Calculated properties

We ran r2SCAN + Boltzmann transport with a constant mean free path on TiIrGe (Pnma) (r2SCAN structure, axes b < a < c) (remark: not checked against measurements) and found that its transverse orbital magnetoresistance Δρ/ρ (averaged over three axes, with field times mean free path at 100 T nm) is 0.96 %, its transverse orbital magnetoresistance Δρ/ρ (averaged over three axes, with field times mean free path at 1000 T nm) is 34 %, its longitudinal orbital magnetoresistance Δρ/ρ (averaged over three axes, with field times mean free path at 100 T nm) is 0.67 % and its longitudinal orbital magnetoresistance Δρ/ρ (averaged over three axes, with field times mean free path at 1000 T nm) is 18 %. We ran PBE0-D3(BJ)//ωB97X-D3(BJ) on the gas-phase ion-pair formation e⁻ + V(NH2)3 → V(NH2)2⁺ + NH2⁻ + e⁻ (remark: not checked against measurements) and found that its thermochemical threshold energy at 0 K is 9.71 eV. We ran harmonic transition-state theory on RPBE//rev-vdW-DF2 on the elementary step CCC* → C2* + C* on the Ni termination of δ-Ni2Si(100) in the b < a < c cell setting (remark: the surface itself rearranges) and found that its log10 of the forward rate constant in s⁻¹ (200 °C) is -2.8, its log10 of the forward rate constant in s⁻¹ (300 °C) is 0.0, its log10 of the forward rate constant in s⁻¹ (400 °C) is 1.9 and its log10 of the backward rate constant in s⁻¹ (300 °C, per site at unit coverages) is 1.1. When a Zn atom (with a share of the trapped electrons; neighbours O at 1.87 and 2.07 Å; H at 2.20 Å; nearest metal Ga at 2.32 Å; 1.87 Å from the defect) at an O vacancy holding one H (charge -1; as H on metal; the missing O was bonded to 1 Ga and 2 Zn; nearest metals Zn at 1.9 Å, Ga at 2.0 Å, Zn at 2.1 Å, Ga at 2.6 Å and Zn at 2.9 Å) in amorphous InGaZnO4 is calculated with DFT-r2SCAN (remark: a learned potential made the glass; metals trap two of the electrons, and in HSE06 such forms are almost never as stable as charge +1; includes a lasting rearrangement of the glass), the gain of s electrons in the atom's sphere (relative to the same atom without the defect) is 0.12. We ran r2SCAN+rVV10 on wurtzite-structure AlN containing 16.7 at.% magnesium and 16.7 at.% hafnium relative to total cations ((0001)-oriented film at -3% biaxial strain, single Al32Mg8Hf8N48 special quasirandom structure) (remark: not checked against measurements) and found that its longitudinal sound speed along c at open circuit is 8.23 km/s. When the reaction H* + H* → H2(g) (recombinative desorption) at two bonded surface atoms (Si-H and Ge-H) on H-covered Si(110) (1.25 nm² cell) is calculated with RPBE//r2SCAN+rVV10 (remark: not checked against measurements; other bonds change too; the surface rearranged as it relaxed), the reaction energy (to the separated products) is 1.37 eV, the reaction energy (to the adsorbed products, before desorption) is 1.41 eV and the desorption energy of the gaseous product is -0.04 eV. We ran binary-encounter-Bethe (BEB) theory on Hartree-Fock orbitals with an ωB97M-V threshold on gaseous CH2ClBr (name: bromochloromethane) (remark: not checked against measurements) and found that its total electron-impact ionization cross section at 100 eV is 9.27 Å², its total electron-impact ionization cross section at 200 eV is 7.11 Å², its total electron-impact ionization cross section at 500 eV is 4.05 Å² and its total electron-impact ionization cross section at 1000 eV is 2.42 Å². We ran DFT-r2SCAN on an O atom (bonded to 2 Ga and 2 Zn; 2.91 Å from the defect) at interstitial H (charge -1; as a hydroxyl; nearest metals Zn at 2.3 Å, Ga at 2.3 Å, Ga at 2.5 Å, Ga at 3.2 Å and Zn at 3.3 Å) in amorphous Ga-Zn mixed oxide with a molar Ga-to-Zn ratio of 1:1 (remark: such values missed their lab check; a learned potential made the glass; it may ionize in a larger cell; metals trap two of the electrons, and in HSE06 such forms are almost never as stable as charge +1; includes a lasting rearrangement of the glass) and found that its quadrupole coupling C_Q of ¹⁷O is -1.52 MHz and its field-gradient asymmetry η is 0.21. When the reaction SiH(NMe2)3 → SiH(NMe2)2* + NMe2* (SiH(NMe2)3 = tris(dimethylamino)silane) at a full inhibitor layer of butanethiol (bound by BuSH → C4H9* + S* + ½ H2; 2.7 per nm²) on bare W(110) (1.48 nm² cell) is calculated with r2SCAN+rVV10 (remark: not checked against measurements; an unconfirmed saddle; the inhibitors move aside, over an unknown barrier), the transition-state energy (relative to the separated reactants) is 1.78 eV, the activation barrier (from the adsorbed state) is 2.66 eV and the shift of the transition-state energy by the inhibitor (inhibited less uninhibited surface, each at its best site) is 3.87 eV. When a Zn atom (bonded to 5 O at 1.92 to 2.30 Å) in amorphous Ga-Zn oxide (Ga:Zn = 1:2) (defect-free, quenched sample 2) is calculated with DFT-r2SCAN (remark: such values missed their lab check; a learned potential made the glass; the sign means little, as η is near 1), the quadrupole coupling C_Q of ⁶⁷Zn is 15.3 MHz and the field-gradient asymmetry η is 0.90. We ran scalar-relativistic r2SCAN on an isolated pair of neutral Tc and Ag atoms (lowest electronic state found, head-on collision, by centre-of-mass energy) (remark: not checked against measurements; r2SCAN's free Tc atom has a configuration that isn't the lowest in CCSD(T)) and found that its distance of closest approach (at 1 eV) is 2.025 Å, its distance of closest approach (at 3 eV) is 1.903 Å, its distance of closest approach (at 10 eV) is 1.687 Å, its distance of closest approach (at 30 eV) is 1.440 Å and its distance of closest approach (at 100 eV) is 1.158 Å. We ran HSE06 on r2SCAN geometries on an O atom (neighbours Ga at 1.86 Å (which has 3 O), Ga at 1.87 Å (4 O), Zn at 2.05 Å (4 O); 2.74 Å from the defect) at an O vacancy (charge +1; the missing O was bonded to 3 Ga; nearest metals Ga at 1.5 Å, Ga at 1.9 Å, Ga at 2.2 Å, Ga at 3.2 Å and Ga at 3.6 Å) in amorphous Ga-Zn oxide (Ga:Zn = 5:1) (remark: a learned potential made the glass; this form is never the stable one in HSE06) and found that its net s spin on the atom (in its PAW sphere) is 0.008 electrons and its net p spin on the atom (in its PAW sphere) is 0.078 electrons. When the reaction SiH3Cl(g) → SiH2Cl* + H* (dissociative adsorption) at two neighbouring rebonded atoms at a step's foot (bare Si and bare Si) on clean Si(001)-(2×1) terraces separated by rebonded SB steps (4.73 nm² slab cell) is calculated with r2SCAN+rVV10 (remark: not checked against measurements; a structure isn't fully relaxed; the steps were kept buckled, though a level form with spins is lower in some methods), the reaction energy (from the separated reactants to the product) is -2.49 eV. When a lone Cu adatom on Cu(111) capped with one pseudomorphic Pd monolayer is calculated with transition-state theory on PBEsol (remark: not checked against measurements; the adatom is metastable, as it's lower once it enters or rearranges the surface; the adatom is partly embedded, or the surface buckles under it; the added element's arrangement is assumed; the prefactor is assumed, and may be tenfold off; only a scale, as the barrier is under 3 kT), the rate per path of hopping in the easiest direction (25 °C) is 3.1e+11 s⁻¹, the rate per path of hopping in the easiest direction (100 °C) is 7.1e+11 s⁻¹, the rate per path of hopping in the easiest direction (250 °C) is 2e+12 s⁻¹ and the rate per path of hopping in the easiest direction (400 °C) is 3.7e+12 s⁻¹. When an F atom (bonded to Si, and to Al of the surface; one of 2 alike) of intact adsorbed SiF4 on bare RuAl(110) (coverage 1.00 per nm²) is calculated with r2SCAN+rVV10 (remark: partly dissociated, with a bond stretched by over 18%; at best metastable, as a reacted form is lower), the bond length F-Si is 1.87 Å, the bond length F-Al (to the surface) is 1.87 Å and the height above the adsorbate-free surface's top heavy atom is 2.0 Å. When Pd2N (Pnnm) is calculated with rev-vdW-DF2 (remark: has imaginary modes), the highest phonon frequency, without LO-TO splitting is 552 cm-1, the zero-point energy is 0.031 eV/atom and the vibrational entropy at 298 K per mole of formula units is 114.1 J/(mol K). We ran HSE06 on r2SCAN+rVV10 geometries on wurtzite GaN containing 58.3 at.% scandium relative to total cations (zero external stress, single Sc28Ga20N48 SQS cell, concerted ferroelectric switching via layered hexagonal geometry) (remark: not checked against measurements) and found that its switching barrier is 36.1 meV per formula unit. When one H2O molecule in a-SiC:H with 42 at.% H (modeled as Si40C44H60) is calculated with r2SCAN+rVV10 (remark: not checked against measurements; the glass is a bond-switching model), the solution energy at the lowest site (from the free gas, negative if bound, median over 5 cells) is -0.44 eV and the solution energy at the lowest site with zero-point energy (from the free gas, negative if bound, median over 5 cells) is -0.39 eV. When Cl substituting for Si at the coincidence interface of tetragonal WSi2(110) with Ti-terminated TiN(111) (one solute atom per 0.71 nm², matched at 4:9 surface cells, rotated by 0.2°, TiN strained by 1.2% and 0.4%) is calculated with DFT-PBEsol (remark: the same calculation in r2SCAN missed its lab check; an idealized interface, with no sites tried inside the TiN; the conductor would break within itself first), the Rice-Wang change in the work of separation per solute atom (negative if embrittling) (solute on the TiN fracture surface) is -4.33 eV. When the reaction O-[C5H15N2Si]* + Hf(NMe2)4 → O-Hf(NMe2)3* + [C5H15N2Si]NMe2 (Hf(NMe2)4 = tetrakis(dimethylamido)hafnium) at a full inhibitor layer of tris(dimethylamino)(methyl)silane (bound by SiMe(NMe2)3 + H* → SiC5H15N2* + C2H7N; 1.4 per nm²), less one molecule per cell, on a-SiO2 (4.1 OH/nm²) (lateral cell area: 1.45 nm²) is calculated with optB88-vdW//r2SCAN+rVV10 (remark: not checked against measurements; one patch of a glass that a learned potential made; the slab has a lower form), the transition-state energy (relative to the separated reactants) is 0.45 eV, the activation barrier (from the adsorbed state) is 2.03 eV, the reaction energy (from the separated reactants to the adsorbed products) is -0.45 eV and the reaction energy (from the separated reactants to the separated products) is -0.12 eV. We ran ωB97M-V//r2SCAN+rVV10 on H2S adsorbed on the bare a-Al2O3 surface (a = amorphous) (coverage 0.90 per nm², reacted: split into SH (on Al) and H (on O), 1 S-H bond opened) (remark: not checked against measurements; one small patch, and a learned potential made the glass; other products may be lower) and found that its reactive adsorption energy from the gas (negative if exothermic) is -1.72 eV. When MoOI2(a) → MoI2(a) + O(a) on the Mo(110) facet is calculated with rev-vdW-DF2 (remark: this method puts whole depositions too far uphill; a bond is so stretched that an adsorbate may be little more than its pieces), the reaction energy (each species adsorbed separately) is -0.53 eV. When the reaction AlH(Me-amd)* → Al(Me-amd)* + H* on Al/Sc-terminated Al3Sc(111) (Me-amd: N,N'-dimethylacetamidinate) is calculated with rev-vdW-DF2 (remark: this method puts whole depositions too far uphill), the reaction energy (each species adsorbed separately) is 0.09 eV. We ran r2SCAN with spin–orbit coupling on NbO (No. 221) (structure optimized with r2SCAN) and found that its mean Fermi velocity is 6.53 ×10⁵ m/s. When filled skutterudite LaFe4P12 (structure optimized with r2SCAN) is calculated with DFT-r2SCAN, the mean Fermi velocity is 1.99 ×10⁵ m/s. When a Ga vacancy decorated with 3 H near the a-Al2O3/a-InGa3Zn2O8 heterointerface (within non-crystalline InGa3Zn2O8, 2.2 Å from interface no. 1) is calculated with TASK (remark: one site in one model; shallow levels aren't counted), the stable charge across the gap of amorphous InGa3Zn2O8 is 0.00 e. We ran r2SCAN+rVV10 on HF on hydroxylated m-HfO2(-111) (2.3 terminal OH, 2.3 bridging OH, 2.3 H2O per nm²) (coverage 0.76 per nm², reacted: split into F (on Hf) and H (on O), 1 F-H bond opened) (remark: not checked against measurements; other products may be lower) and found that its reactive adsorption energy from the gas (negative if exothermic) is -1.79 eV. We ran RPBE//rev-vdW-DF2 on CH3NH(a) → CH3N(a) + H(a) on the Rh(111) facet and found that its activation barrier from the adsorbed reactant is 0.89 eV. When the gas-phase reaction GaH2(SiH3) → GaH(SiH3) + H is calculated with ωB97M-V//PBE0-D3(BJ) (remark: not checked against measurements), the bond dissociation enthalpy at 298 K is 327.2 kJ/mol, the Gibbs energy of reaction at 298 K and 1 bar is 294 kJ/mol, the Gibbs energy of reaction at 500 K and 1 bar is 271 kJ/mol and the Gibbs energy of reaction at 700 K and 1 bar is 248 kJ/mol. When a Zn interstitial in cuprite Cu2O is calculated with r2SCAN with HSE06 band edges (remark: a lower state may be missing; such peaks were too low in GaN), the emission peak if radiative (hole capture at charge 0) is 0.96 eV. We ran ωB97M-V/C-PCM//B3LYP-D4 on the aqueous oxidation of the Si-Si bond of Si(OH)-Si at a corner of a ten-atom cage cut from silicon and capped with H, as on a (111) face (a cluster model of silicon) by HO2⁻ (3 further explicit waters, etchant at 1 mol/L, multistep oxidation) (remark: this method missed its lab check; the change with temperature is unreliable) and found that its log10 of the Eyring rate per bond in s⁻¹ (80 °C, 1 mol/L of etchant) is 6.8. We ran binary-encounter-Bethe (BEB) theory on Hartree-Fock orbitals with an ωB97M-V threshold on gaseous SeF6 (name: selenium hexafluoride) (remark: not checked against measurements; its ionization threshold is unsure) and found that its total electron-impact ionization cross section at 20 eV is 0.369 Å², its total electron-impact ionization cross section at 30 eV is 2.60 Å², its total electron-impact ionization cross section at 50 eV is 5.64 Å², its total electron-impact ionization cross section at 70 eV is 7.13 Å², its total electron-impact ionization cross section at 100 eV is 7.99 Å² and its total electron-impact ionization cross section at 200 eV is 7.71 Å².